Simulation summary

PtPdCu6 in P4/mmm, Zn substituting for Pd, 1 in 4 by PBEsol -> electronic DOS in a window of about ±0.4 eV centered on the Fermi energy 0.357 states/eV per atom
Co8Fe3Ga5 in No. 166, neutral Ga antisite on the Fe site (Ga_Fe) (site 1 of 2), supercell size: 48 atoms by PBEsol -> electronic DOS in a window of about ±0.4 eV centered on the Fermi energy 0.530 states/eV per atom, spin polarization near the Fermi level 2.59 %, net spin magnetic moment per cell 40.8 Bohr magnetons, maximum atom-resolved spin moment 2.760 Bohr magnetons
Ge3O2Sc4Y2 in No. 139, Si-on-Ge substitution (Si_Ge) (9-fold site), dopant: Si, 8.33% by HSE06 -> electronic DOS in a window of about ±0.4 eV centered on the Fermi energy 0.416 states/eV per atom
Hf4N2Zn in No. 11, neutral vacant Hf site (Vac_Hf) (3-fold site), supercell size: 28 atoms by SCAN+rVV10 -> electronic DOS in a window of about ±0.4 eV centered on the Fermi energy 0.387 states/eV per atom